Computed values

BaFe2Si2 in I4/mmm was studied in DFT (r2SCAN), where its volumetric mass density equals 4.99 g/cm³, its energy above the lowest-energy combination of other phases equals 139 meV/atom, its energy of cohesion equals 4.36 eV atom⁻¹ and its density of states at the Fermi energy equals 0.36 per eV per atom.